Relaxed structures from a DFT study of these cases:
- an O vacancy with added NH near the interface of orthorhombic Hf0.5Zr0.5O2(100) on amorphous SiO2
- an O vacancy near the interface of orthorhombic Hf0.5Zr0.5O2(100) on amorphous SiO2

They can include metastable forms and reference structures, such as a clean host or a free molecule. Learned potentials proposed many of the starting structures, and made any amorphous part.

A periodic cell (HHf25NO173Si37Zr25, charge -2), relaxed in r2SCAN:
262
Lattice="11.3069 0 0 0.0483 11.343 0 0 0 25.8547" pbc="T T T"
O 9.687 8 0.027
O 11.192 10.266 0.028
O 6.734 1.057 0.155
O 2.88 6.011 0.166
O 4.948 7.636 0.224
O 7.265 8.84 0.249
O 9.311 1.877 0.269
O 0.353 6.796 0.315
O 4.878 4.116 0.391
O 2.445 10.931 0.378
Zr 9.112 4.131 0.95
Zr 2.411 1.854 0.972
Hf 1.092 4.989 0.982
Hf 3.56 9.331 1.113
Zr 11.298 8.614 1.214
Zr 4.648 5.834 1.314
Zr 6.845 10.689 1.298
Hf 10.465 0.621 1.45
Hf 5.903 2.777 1.366
Hf 8.228 7.397 1.418
O 8.81 10.748 1.734
O 4.249 1.59 1.767
O 10.926 3.672 1.805
O 6.602 6.192 1.847
O 1.869 8.439 1.876
O 7.691 3.317 2.425
O 2.031 3.42 2.431
O 5.315 10.083 2.412
O 0.948 1.093 2.462
O 8.917 5.604 2.557
O 9.914 7.93 2.574
O 6.482 1.022 2.738
O 3.2 5.588 2.669
O 4.166 7.912 2.658
O 11.043 10.247 2.683
O 0.694 6.118 2.921
O 5.28 4.032 2.988
O 7.479 8.699 2.951
O 3.009 10.706 3.011
O 9.785 1.623 3.106
Zr 4.602 0.511 3.636
Zr 0.259 2.86 3.631
Zr 2.431 7.332 3.646
Zr 7.069 5.119 3.656
Zr 9.271 9.705 3.74
Hf 7.944 1.818 4.033
Hf 3.428 4.081 4.033
Hf 10.305 6.306 4.027
Hf 5.65 8.587 3.981
Hf 1.26 10.884 3.996
O 3.476 1.988 4.436
O 10.328 4.246 4.5
O 5.813 6.535 4.459
O 1.23 8.801 4.483
O 8.078 11.109 4.516
O 0.505 1.289 5.042
O 5.059 10.339 5.04
O 7.285 3.561 5.07
O 2.748 5.816 5.134
O 9.569 8.102 5.066
O 1.672 3.567 5.221
O 8.474 5.845 5.203
O 3.928 8.091 5.249
O 6.174 1.301 5.321
O 10.716 10.398 5.267
O 4.683 4.24 5.711
O 0.195 6.521 5.707
O 6.966 8.805 5.67
O 2.481 11.079 5.707
O 9.169 2.008 5.751
Zr 2.301 1.808 6.295
Zr 9.098 4.085 6.302
Zr 4.575 6.343 6.292
Zr 0.066 8.637 6.283
Zr 6.849 10.89 6.301
Hf 10.363 0.632 6.631
Hf 8.115 7.414 6.608
Hf 3.64 9.671 6.627
Hf 5.855 2.871 6.674
Hf 1.359 5.127 6.671
O 6.445 6.207 7.099
O 1.931 8.536 7.116
O 4.15 1.717 7.165
O 10.957 3.958 7.152
O 8.696 10.818 7.151
O 0.834 1.112 7.631
O 7.629 3.416 7.739
O 3.15 5.634 7.714
O 9.891 7.94 7.654
O 5.398 10.219 7.672
O 8.802 5.669 7.836
O 11.043 10.209 7.837
O 1.999 3.383 7.934
O 4.289 7.967 7.866
O 6.534 1.143 7.974
O 0.744 6.271 8.339
O 7.501 8.562 8.329
O 9.749 1.744 8.42
O 5.228 3.951 8.418
O 3.047 10.809 8.371
Zr 6.948 5.207 8.915
Zr 2.499 7.426 8.875
Zr 9.197 9.74 8.887
Zr 4.731 0.635 8.959
Zr 0.166 2.884 8.955
Hf 10.202 6.417 9.188
Hf 1.205 10.847 9.169
Hf 3.419 4.042 9.343
Hf 5.693 8.706 9.298
Hf 7.918 1.928 9.362
O 5.693 6.611 9.699
O 1.215 8.783 9.659
O 10.3 4.355 9.819
O 3.506 1.966 9.937
O 8.239 11.267 9.955
O 0.576 1.227 10.172
O 9.598 8.157 10.249
O 2.716 5.829 10.28
O 5.136 10.458 10.282
O 8.407 5.99 10.417
O 10.702 10.382 10.374
O 7.262 3.705 10.46
O 1.603 3.558 10.64
O 3.887 8.213 10.565
O 6.172 1.458 10.655
O 11.323 6.553 11.018
O 7.012 8.947 10.958
O 9.168 2.205 11.137
O 4.636 4.287 11.073
O 2.289 10.863 11.127
Zr 4.462 6.401 11.446
Zr 0.135 8.661 11.437
Zr 2.183 1.596 11.519
Zr 9.037 4.274 11.504
Hf 10.013 0.436 11.673
Zr 6.745 10.969 11.685
Hf 8.24 7.559 11.832
Hf 1.248 5.275 11.858
Hf 5.924 3.068 12.123
O 6.393 6.365 12.184
O 1.829 8.255 12.316
Hf 3.368 9.517 12.271
O 10.889 3.977 12.514
O 8.477 11.11 12.592
N 0.289 1.392 12.833
O 3.005 5.855 12.857
O 9.893 8.16 12.903
O 3.479 1.077 12.996
O 8.792 5.829 13.017
O 10.98 10.3 12.952
O 5.143 10.424 13.11
O 6.102 1.292 13.171
O 4.631 7.77 13.197
O 1.927 3.382 13.286
O 7.468 3.819 13.288
H 0.562 0.686 13.518
Si 0.317 2.936 13.487
O 7.297 8.308 13.54
O 4.582 3.492 13.635
Si 6.116 7.255 13.58
Si 4.79 0.546 13.792
O 0.789 5.894 13.796
Si 10.323 9.265 14.017
Si 7.83 5.179 14.165
O 2.672 9.93 14.152
Si 2.268 6.179 14.332
Si 3.19 3.592 14.395
O 6.512 6.057 14.653
O 0.285 8.752 14.869
O 11.164 2.901 15.002
O 9.19 9.613 15.128
O 2.905 4.962 15.207
O 2.531 7.503 15.205
Si 1.869 8.986 15.162
O 4.748 0.71 15.43
O 2.86 2.427 15.494
O 8.722 5.019 15.514
O 0.38 0.39 15.976
Si 11.117 1.878 16.242
Si 4.095 1.879 16.371
O 9.549 7.391 16.501
O 9.55 1.683 16.603
O 5.064 3.189 16.564
Si 9.225 8.981 16.628
O 1.792 9.626 16.682
Si 9.425 5.799 16.75
O 10.817 5.045 17.118
Si 0.555 10.562 17.128
O 0.578 2.66 17.431
O 7.504 3.115 17.355
O 7.8 9.177 17.437
O 10.45 9.763 17.38
Si 6.038 3.611 17.778
O 3.662 1.446 17.885
Si 8.718 2.216 17.874
O 8.627 5.6 18.129
Si 11.092 3.849 18.19
O 6.087 5.186 18.188
O 0.807 0.036 18.5
O 8.118 0.948 18.662
O 9.732 3.132 18.76
Si 7.088 8.943 18.902
Si 7.338 5.839 19.029
O 5.57 2.761 19.072
O 5.473 9.083 19.187
O 7.324 7.412 19.321
Si 4.245 1.876 19.352
O 0.67 4.364 19.407
O 1.317 6.935 19.715
O 7.798 9.988 19.914
Si 8.459 0.09 19.984
Si 0.329 10.98 19.976
O 4.689 0.548 20.133
O 0.578 9.402 20.052
O 10.078 11.26 20.129
O 3.3 2.693 20.405
O 7.483 5.091 20.447
Si 1.186 5.479 20.417
O 3.103 8.777 20.441
Si 1.568 8.277 20.593
Si 4.713 8.822 20.623
O 2.654 5.132 20.958
O 1.01 0.461 21.137
O 7.968 0.929 21.248
O 5.097 4.38 21.221
O 5.207 7.466 21.358
Si 3.584 3.929 21.457
Si 4.693 0.187 21.719
Si 6.596 4.644 21.72
O 0.192 5.579 21.69
O 5.115 9.969 21.699
O 1.068 7.999 22.111
O 7.242 3.287 22.284
O 3.266 0.409 22.375
Si 7.241 1.69 22.441
O 5.738 1.108 22.535
Si 1.698 0.671 22.575
O 6.513 5.799 22.85
Si 0.463 6.677 22.862
Si 5.468 7.043 22.912
O 3.394 3.683 23.047
O 1.41 2.16 23.137
O 4.092 6.682 23.65
O 10.406 6.819 23.699
O 1.223 10.942 23.676
O 8.088 1.396 23.784
O 6.163 8.25 23.753
O 1.634 6.247 23.859
Si 2.515 2.863 24.151
Si 2.844 6.967 24.692
O 3.307 1.729 24.957
O 2.679 8.498 25.161
Si 7.926 1.901 25.295
Si 10.194 6.462 25.291
Si 5.873 8.683 25.274
Si 1.139 11.107 25.273
O 1.875 3.6 25.488
O 10.691 4.817 25.525
O 7.435 3.405 25.631
O 5.199 10.106 25.65
O 0.589 1.235 25.78
O 8.639 5.912 25.799

A periodic cell (HHf25NO173Si37Zr25, charge +2), relaxed in r2SCAN:
262
Lattice="11.3069 0 0 0.0483 11.343 0 0 0 25.8547" pbc="T T T"
O 2.861 6.011 0.13
O 11.184 10.287 0.06
O 6.739 1.067 0.161
O 4.951 7.665 0.209
O 7.273 8.858 0.247
O 9.313 1.878 0.291
O 0.348 6.784 0.279
O 4.882 4.116 0.401
O 2.454 10.925 0.384
Zr 9.114 4.118 0.934
Hf 1.091 4.981 0.93
Zr 2.432 1.859 0.952
Hf 3.555 9.271 0.983
Zr 11.287 8.601 1.174
Hf 5.929 2.779 1.349
Zr 4.639 5.848 1.261
Zr 6.831 10.699 1.276
Hf 8.23 7.405 1.372
Hf 10.47 0.622 1.456
O 4.257 1.617 1.796
O 6.59 6.211 1.844
O 8.802 10.761 1.76
O 10.916 3.708 1.85
O 1.861 8.467 1.863
O 7.693 3.338 2.431
O 5.299 10.129 2.404
O 0.932 1.119 2.513
O 2.034 3.433 2.45
O 9.896 7.948 2.543
O 3.21 5.616 2.649
O 8.895 5.625 2.581
O 4.166 7.947 2.633
O 11.044 10.249 2.713
O 6.5 1.044 2.756
O 0.699 6.168 2.929
O 7.476 8.713 2.95
O 5.292 4.043 3.009
O 9.797 1.637 3.144
O 2.997 10.778 3.116
Zr 4.592 0.546 3.623
Zr 0.268 2.88 3.625
Zr 7.055 5.141 3.627
Zr 2.424 7.371 3.589
Zr 9.265 9.726 3.712
Hf 5.64 8.638 3.936
Hf 7.958 1.835 4.025
Hf 3.433 4.109 4.005
Hf 10.302 6.332 3.997
Hf 1.241 10.928 4.022
O 3.488 2.022 4.503
O 10.331 4.269 4.534
O 5.823 6.572 4.458
O 1.245 8.83 4.507
O 8.099 11.126 4.546
O 9.582 8.125 5.047
O 5.069 10.379 5.046
O 0.504 1.341 5.147
O 7.311 3.586 5.069
O 2.764 5.856 5.115
O 1.679 3.605 5.24
O 8.461 5.868 5.212
O 3.942 8.129 5.247
O 10.712 10.431 5.334
O 6.196 1.327 5.353
O 4.698 4.293 5.717
O 0.176 6.558 5.721
O 6.972 8.855 5.666
O 9.172 2.034 5.815
O 2.435 11.127 5.796
Zr 4.596 6.393 6.245
Zr 2.313 1.855 6.314
Zr 9.105 4.119 6.276
Zr 0.089 8.667 6.268
Zr 6.878 10.919 6.284
Hf 5.872 2.92 6.648
Hf 1.389 5.198 6.631
Hf 8.133 7.473 6.561
Hf 3.65 9.717 6.598
Hf 10.395 0.681 6.692
O 6.439 6.292 7.107
O 1.94 8.554 7.121
O 4.16 1.763 7.185
O 10.956 4.035 7.194
O 8.705 10.892 7.223
O 9.895 8.01 7.641
O 7.635 3.477 7.739
O 3.167 5.714 7.699
O 5.403 10.282 7.662
O 0.859 1.2 7.846
O 8.783 5.734 7.831
O 2.014 3.469 7.917
O 4.301 8.028 7.856
O 11.07 10.274 7.927
O 6.561 1.192 8.006
O 7.529 8.632 8.324
O 5.261 4.01 8.412
O 0.763 6.304 8.361
O 3.049 10.807 8.416
O 9.791 1.826 8.52
Zr 4.768 0.663 8.928
Zr 0.183 3.038 8.941
Zr 6.942 5.284 8.896
Zr 2.542 7.49 8.857
Zr 9.238 9.771 8.9
Hf 10.198 6.453 9.14
Hf 3.446 4.139 9.306
Hf 5.706 8.753 9.274
Hf 1.25 10.892 9.269
Hf 7.916 2.023 9.361
O 5.687 6.661 9.688
O 1.259 8.849 9.665
O 10.257 4.404 9.833
O 3.542 2.025 9.889
O 8.303 0.009 10.052
O 9.627 8.18 10.217
O 2.752 5.908 10.264
O 5.162 10.505 10.268
O 7.282 3.786 10.423
O 8.398 6.057 10.42
O 0.472 1.438 10.507
O 10.774 10.406 10.539
O 6.165 1.514 10.65
O 1.669 3.63 10.606
O 3.903 8.271 10.577
O 7.029 9.007 10.923
O 11.332 6.573 10.995
O 4.652 4.332 11.059
O 2.377 10.959 11.139
O 9.026 2.269 11.271
Zr 0.172 8.583 11.399
Zr 9 4.388 11.537
Zr 4.475 6.466 11.459
Zr 2.482 1.644 11.559
Hf 9.745 0.435 11.666
Zr 6.675 11.008 11.696
Hf 1.298 5.319 11.831
Hf 8.229 7.662 11.84
N 0.371 1.431 12
Hf 5.938 3.12 12.129
O 6.398 6.466 12.176
O 1.837 8.309 12.329
O 10.887 4.062 12.435
Hf 3.394 9.551 12.381
O 8.368 10.993 12.68
O 9.883 8.529 12.819
O 3.033 5.869 12.86
O 8.818 5.944 13.046
O 3.559 1.019 13.081
Si 0.308 2.809 13.084
O 6.143 1.337 13.176
O 1.913 3.247 13.23
O 7.465 3.943 13.236
O 4.621 7.839 13.206
O 5.203 10.437 13.172
O 10.818 10.764 13.406
O 7.301 8.38 13.531
O 4.526 3.469 13.57
Si 6.117 7.333 13.595
O 0.791 5.905 13.733
Si 4.901 0.557 13.892
H 0.254 11.162 13.886
Si 7.832 5.267 14.191
Si 10.236 9.376 14.16
O 2.636 9.919 14.216
Si 2.252 6.153 14.336
O 11.046 2.196 14.419
Si 3.162 3.518 14.402
O 6.501 6.131 14.647
O 0.264 8.772 14.803
O 2.828 4.889 15.175
O 2.495 7.473 15.211
Si 1.834 8.955 15.235
O 9.092 9.59 15.247
O 4.852 0.711 15.503
O 2.916 2.346 15.484
O 8.676 5.01 15.534
O 0.301 0.203 15.954
Si 11.025 1.711 15.981
O 9.472 1.653 16.391
Si 4.136 1.868 16.439
O 9.478 7.357 16.514
O 5.076 3.191 16.619
Si 9.145 8.927 16.742
Si 9.405 5.771 16.79
O 1.721 9.54 16.758
O 0.547 2.704 16.941
O 10.837 5.059 17.012
Si 0.485 10.491 17.214
O 7.523 3.022 17.399
O 7.727 9.128 17.509
O 10.4 9.672 17.462
Si 8.777 2.113 17.786
Si 6.078 3.556 17.848
O 3.666 1.413 17.921
Si 11.174 3.782 17.967
O 8.682 5.521 18.196
O 6.149 5.125 18.255
O 0.667 0.094 18.508
O 8.319 0.804 18.595
O 9.878 3.004 18.579
Si 7.058 8.881 18.991
O 5.601 2.675 19.115
Si 7.393 5.781 19.112
O 0.784 4.232 19.2
O 5.444 8.977 19.221
Si 4.266 1.809 19.402
O 7.382 7.359 19.389
O 1.228 6.825 19.608
O 0.682 9.368 19.911
Si 8.492 0.029 20.004
O 7.732 9.976 19.97
Si 0.324 10.924 20.007
O 4.685 0.464 20.165
Si 1.174 5.352 20.289
O 10.077 11.08 20.301
O 3.321 2.633 20.442
O 3.086 8.553 20.43
O 7.529 5.021 20.523
Si 1.525 8.151 20.497
Si 4.675 8.693 20.64
O 2.646 5.081 20.874
O 1.058 0.393 21.14
O 7.986 1 21.168
O 5.098 4.376 21.222
Si 3.587 3.915 21.436
O 5.251 7.365 21.365
O 0.193 5.423 21.591
Si 4.691 0.086 21.747
O 4.999 9.848 21.731
Si 6.592 4.587 21.767
O 0.941 7.898 21.992
O 3.295 0.408 22.439
Si 7.252 1.618 22.435
O 7.163 3.216 22.367
Si 1.719 0.636 22.581
O 5.803 0.924 22.562
Si 0.417 6.553 22.751
O 6.515 5.725 22.919
Si 5.495 6.983 22.919
O 3.371 3.701 23.037
O 1.412 2.12 23.158
O 10.38 6.692 23.638
O 4.099 6.671 23.656
O 6.203 8.203 23.745
O 1.224 10.92 23.695
O 8.126 1.341 23.783
O 1.607 6.215 23.785
Si 2.516 2.86 24.128
Si 2.805 6.931 24.619
O 3.325 1.758 24.982
O 2.651 8.465 25.128
Si 10.191 6.433 25.24
Si 5.9 8.687 25.233
Si 7.944 1.886 25.27
Si 1.139 11.11 25.278
O 1.866 3.592 25.486
O 10.688 4.788 25.525
O 7.45 3.392 25.628
O 5.215 10.109 25.615
O 0.603 1.235 25.819
O 8.642 5.897 25.811
O 9.689 7.984 25.826

A periodic cell (HHf25NO173Si37Zr25, charge +3, net moment 1 μB), relaxed in r2SCAN:
262
Lattice="11.3069 0 0 0.0483 11.343 0 0 0 25.8547" pbc="T T T"
O 11.164 10.279 0.028
O 6.728 1.09 0.149
O 2.808 6.003 0.053
O 4.705 7.793 0.241
O 9.296 1.901 0.292
O 0.313 6.768 0.28
O 7.15 8.825 0.282
O 2.428 10.865 0.338
O 4.851 4.17 0.411
Zr 9.086 4.133 0.931
Hf 1.041 4.953 0.915
Zr 2.424 1.852 0.954
Zr 4.602 5.928 1.229
Zr 11.305 8.599 1.161
Hf 5.9 2.815 1.337
Hf 3.635 9.535 1.342
Zr 6.853 10.738 1.263
Hf 10.473 0.618 1.418
Hf 8.213 7.424 1.384
O 1.937 8.443 1.747
O 8.804 10.738 1.721
O 4.259 1.597 1.794
O 10.895 3.711 1.837
O 6.538 6.248 1.834
O 7.682 3.348 2.419
O 2.017 3.437 2.444
O 0.948 1.102 2.47
O 9.915 7.949 2.541
O 5.366 10.142 2.478
O 3.207 5.621 2.604
O 8.86 5.645 2.586
O 6.51 1.062 2.733
O 11.057 10.244 2.675
O 4.169 7.978 2.759
O 0.694 6.178 2.913
O 5.292 4.018 3.026
O 7.498 8.677 2.998
O 3.037 10.742 3.021
O 9.798 1.625 3.108
Zr 0.262 2.878 3.615
Zr 7.04 5.14 3.633
Zr 2.399 7.337 3.607
Zr 4.673 0.586 3.668
Zr 9.273 9.718 3.705
Hf 7.974 1.847 4.004
Hf 3.431 4.112 3.986
Hf 10.29 6.335 3.998
Hf 5.682 8.608 4.021
Hf 1.249 10.923 3.989
O 3.489 2.018 4.459
O 10.339 4.273 4.516
O 5.844 6.555 4.498
O 1.265 8.828 4.47
O 8.087 11.126 4.522
O 0.512 1.314 5.052
O 7.309 3.588 5.059
O 2.767 5.843 5.085
O 9.579 8.124 5.053
O 5.066 10.376 5.07
O 1.679 3.59 5.23
O 8.475 5.861 5.239
O 6.161 1.332 5.303
O 3.976 8.105 5.34
O 10.734 10.414 5.262
O 4.683 4.276 5.717
O 0.2 6.562 5.702
O 6.975 8.85 5.721
O 2.481 11.107 5.719
O 9.174 2.042 5.763
Zr 2.33 1.837 6.279
Zr 9.116 4.116 6.29
Zr 4.586 6.358 6.294
Zr 0.082 8.662 6.257
Zr 6.855 10.931 6.295
Hf 10.376 0.656 6.602
Hf 5.885 2.917 6.641
Hf 1.372 5.169 6.636
Hf 8.129 7.452 6.598
Hf 3.662 9.711 6.639
O 6.439 6.272 7.149
O 1.925 8.584 7.14
O 4.154 1.789 7.204
O 10.949 4.026 7.198
O 8.69 10.863 7.157
O 0.834 1.173 7.633
O 9.894 7.998 7.642
O 7.648 3.467 7.726
O 3.14 5.691 7.667
O 5.425 10.255 7.716
O 11.047 10.253 7.839
O 6.534 1.198 7.946
O 2.011 3.421 7.913
O 8.806 5.716 7.883
O 4.265 8.02 7.948
O 9.778 1.788 8.43
O 5.298 4.004 8.417
O 0.758 6.325 8.351
O 7.508 8.565 8.382
O 3.057 10.864 8.376
Zr 0.206 2.9 8.923
Zr 6.964 5.27 8.934
Zr 2.481 7.481 8.874
Zr 9.198 9.79 8.881
Zr 4.752 0.652 8.965
Hf 10.205 6.523 9.181
Hf 1.208 10.931 9.152
Hf 7.933 1.944 9.315
Hf 3.501 4.013 9.291
Hf 5.7 8.71 9.345
O 1.254 8.869 9.714
O 5.698 6.638 9.771
O 8.175 11.269 9.914
O 3.577 1.984 9.967
O 10.59 4.497 9.991
O 0.586 1.296 10.212
O 2.77 5.811 10.198
O 9.579 8.224 10.249
O 7.358 3.728 10.413
O 8.482 5.977 10.433
O 5.035 10.471 10.377
O 10.679 10.476 10.376
O 1.696 3.498 10.538
O 6.212 1.479 10.612
O 3.88 8.206 10.68
O 0.094 6.751 10.999
O 6.971 8.949 11.027
O 9.234 2.255 11.118
O 4.65 4.292 11.085
O 2.256 10.967 11.055
Hf 1.165 5.204 11.435
Zr 0.066 8.806 11.433
Zr 9.104 4.294 11.534
Zr 4.425 6.359 11.543
Zr 2.194 1.645 11.592
Hf 10.055 0.515 11.737
Zr 6.791 10.979 11.685
Hf 8.168 7.532 11.882
Hf 6.016 3.029 12.065
Hf 3.48 9.757 12.105
O 6.399 6.222 12.194
O 1.881 8.525 12.388
O 11.021 4.156 12.587
O 8.511 11.133 12.58
O 2.483 5.961 12.781
O 3.519 0.801 12.934
N 0.44 1.199 12.861
O 9.833 8.2 12.857
O 8.844 5.77 13.029
O 10.963 10.299 12.972
O 6.135 1.217 13.108
O 7.62 3.701 13.225
O 5.232 10.305 13.171
O 1.989 3.346 13.356
O 4.586 7.353 13.397
O 4.635 3.265 13.498
O 7.248 8.109 13.615
Si 6.127 6.984 13.683
Si 4.868 0.46 13.811
H 0.61 0.835 13.796
Si 0.491 3.853 13.977
Si 10.258 9.255 14.032
O 2.556 9.781 14.017
Si 7.954 5.022 14.201
Si 3.348 3.492 14.381
Si 2.3 6.024 14.438
O 0.828 5.289 14.641
O 6.592 5.782 14.694
O 11.085 2.717 14.808
O 0.219 8.61 14.785
O 3.37 4.972 15.016
Si 1.775 8.87 15.132
O 9.143 9.602 15.13
O 2.42 7.394 15.222
O 4.774 0.663 15.421
O 2.933 2.405 15.5
O 8.902 4.902 15.495
O 0.336 0.333 15.936
Si 11.057 1.821 16.17
Si 4.149 1.828 16.412
O 9.505 7.351 16.443
O 5.122 3.131 16.548
O 9.506 1.659 16.552
Si 9.188 8.94 16.638
O 1.765 9.599 16.581
Si 9.458 5.77 16.78
Si 0.534 10.523 17.111
O 10.861 5.068 17.175
O 0.581 2.658 17.265
O 10.455 9.691 17.344
O 7.532 3.123 17.372
O 7.782 9.158 17.439
Si 6.06 3.599 17.792
O 3.687 1.405 17.903
Si 8.728 2.189 17.87
O 8.607 5.569 18.11
Si 11.142 3.798 18.154
O 6.076 5.176 18.179
O 0.874 11.291 18.487
O 8.131 0.922 18.65
O 9.797 3.073 18.724
Si 7.079 8.931 18.916
Si 7.327 5.828 19.028
O 5.577 2.75 19.077
O 5.464 9.077 19.182
O 0.806 4.244 19.329
O 7.325 7.399 19.317
Si 4.264 1.858 19.379
O 1.327 6.874 19.666
O 7.794 9.976 19.919
Si 8.472 0.07 19.979
Si 0.337 10.916 19.978
O 0.564 9.338 20.122
O 10.094 11.229 20.102
O 4.71 0.534 20.16
Si 1.173 5.41 20.349
O 3.311 2.681 20.416
O 7.478 5.07 20.441
O 3.094 8.726 20.436
Si 1.574 8.193 20.585
Si 4.702 8.805 20.607
O 2.586 5.097 21.042
O 1.042 0.425 21.11
O 8.002 0.934 21.237
O 5.076 4.42 21.226
O 5.22 7.449 21.335
Si 3.58 3.918 21.464
O 0.043 5.513 21.518
Si 4.708 0.158 21.738
Si 6.589 4.636 21.714
O 5.081 9.931 21.714
O 1.131 7.821 22.119
O 7.203 3.271 22.294
O 3.288 0.412 22.413
Si 7.254 1.673 22.424
Si 1.711 0.642 22.547
O 5.776 1.041 22.568
Si 0.375 6.508 22.749
O 6.526 5.797 22.858
Si 5.459 7.014 22.871
O 3.432 3.638 23.066
O 1.411 2.118 23.154
O 4.046 6.58 23.548
O 1.52 5.867 23.71
O 10.374 6.749 23.656
O 1.222 10.912 23.661
O 8.117 1.407 23.779
O 6.029 8.231 23.8
Si 2.522 2.829 24.131
Si 2.711 6.673 24.436
O 2.297 8.246 24.826
O 3.316 1.722 24.995
Si 10.157 6.451 25.246
Si 1.119 11.1 25.243
Si 7.93 1.921 25.267
Si 5.749 8.733 25.289
O 1.87 3.568 25.496
O 10.648 4.787 25.507
O 7.421 3.421 25.633
O 5.153 10.189 25.717
O 0.597 1.226 25.791
O 8.616 5.917 25.817
O 9.665 8.007 25.843
